DFT results

Crystal	Space group	Case	Theory	Remark	Result	observed
HfPt₂SeS₄Te	Cm	-	optB88-vdW	-	excess enthalpy over a mechanical mixture of Cm HfPt₂Se₅Te and Cm HfPt₂S₅Te -18.71 meV/atom	-
Au2PbP2	Cmcm	neutral Pb vacancy, 30-atom cell, from the pure elements	PET-OMat-S (machine-learned potential)	-	ΔE_f 0.27 eV	-
K5NaSb2O8	P2	-	PBEsol	-	unit-cell parameter a 5.651 Å; lattice parameter b 7.426 Å; lattice parameter c 6.303 Å; β (conventional cell) 105.3 degrees	-
Ti₂AgIn	P4mm	-	revPBE	-	computed bandgap energy 0.00 eV	-
HfZrSe₂Te₂	P2/m	I_Te, 1-in-8 replacement	PET-MAD-S 1.6 (machine-learned potential)	doubtful: it includes the strain energy of another functional's geometry	ΔE_sub -0.46 eV	-
thallium indium disulfide-II	R3̄m	neutral v_S, relative to the pure elements, supercell of 28 atoms	revPBE	doubtful: it includes the strain energy of another functional's geometry	ΔE_f 2.02 eV	-
GaB₂As₃	P3m1	Cd_B (site 1 of 4), 1-in-16 replacement	r2SCAN	-	ΔE_sub 1.08 eV	-
Cu2Zn	Cmcm	(001) surface, 3.7 Å film	PBEsol	doubtful	D(E) averaged from about 0.2 eV below to about 0.2 eV above E_F 0.388 states/eV per atom	-
copper (Cu)	Fm3̄m	(111)-oriented surface, 8.3 Å thick	PET-MAD-S 1.6 (machine-learned potential)	-	surface energy per unit area 1.59 J m⁻²	Cu (Fm-3m): mean surface energy = 1.67 J/m² (solid-vapour, used for boundary data at 1065 C)
TiMo2ReS8	Pmm2	neutral S vacancy (next to 1 Mo and 2 Ti), 24-atom cell, from the pure elements	r2SCAN	doubtful: it includes the strain energy of another functional's geometry	ΔE_f 2.11 eV	-
ZrSeTe	P3m1	two-dimensional structure, 5L	PBE+D3(BJ)	-	D(E) averaged from about 0.2 eV below to about 0.2 eV above E_F 0.256 states/eV per atom	-
GaVC₂	P3m1	(112̄0)-oriented surface, 6.7 Å thick	PBEsol	-	mean NN distance 1.880 Å; film thickness t from the outermost nuclear positions 6.464 Å; shortest interatomic contact 1.364 Å	-
Al₂BN₃	Cmc2₁	-	MACE-MPA-0 (machine-learned potential)	-	atomic volume 8.8 Å³ per atom	-
wurtzite magnesium telluride	-	neutral v_Te, 36-atom supercell	r2SCAN	-	average outward displacement of the defect's nearest neighbors -0.350 Å; maximum change in position of a host atom 0.467 Å	-
delafossite PdCoO2	R-3m	(11-20) surface, 5.6 Å film	LDA	-	surface energy per unit area 2.03 J m⁻²	-
Hf₂ZrS₂Se₄	Cm	-	optB88-vdW	-	direction-averaged hole mass m_h (harmonic mean) 0.346 mₑ	-
WMoSTe₃	Pmc2₁	two-dimensional structure, 2L	HSE06@PBE	-	computed minimum direct band gap 1.263 eV	-
ordered ZnTe₀.₇₅Se₀.₂₅	Amm2	-	PBEsol	-	polycrystalline shear wave velocity 2.089 km/s; θ_D from elastic constants 232.9 K	-
CoAgGe₂	Pmc2₁	-	PBEsol	-	atomic volume 15.1 Å³ per atom	-
Mo2S3Se	P-3m1	Te substituting for Se, 1 in 6	r2SCAN+D3(BJ)	-	ΔE_sub 0.93 eV	-
BaNbO3	P63/mmc	Cs substituting for Ba (site 1 of 2), 1 in 6	AM05	-	D(E) averaged from about 0.4 eV below to about 0.4 eV above E_F 0.249 states/eV per atom	-
Ga₂AlAs₂Sb	Imm2	neutral v_Ga (next to 4 As), 30-atom supercell	HSE06	doubtful	net μ_spin per cell 0.000 Bohr magnetons; maximum site-projected spin moment 0.000 Bohr magnetons	-
rock-salt titanium monocarbide	-	N_C, 1-in-16 replacement	PBEsol	-	ΔE_sub -2.42 eV	-
Al₄SiO₈	C2/m	-	RPBE	-	direction-averaged hole mass m_h (harmonic mean) 4.934 mₑ	-